First-principles data

1. Ag2Ga3Sn3 (space group C222): r2SCAN+SOC density of states within about 0.4 eV of the Fermi level 0.367 states/eV per atom